Simulation summary

Formula & Symmetry & System & Method & Electronic density of states near the Fermi level (within about 0.4 eV) [states/eV per atom] \\
\hline
hexagonal Be & P6$_3$/mmc & neutral lattice vacancy (VBe), 36-atom cell & SCAN & 0.097 \\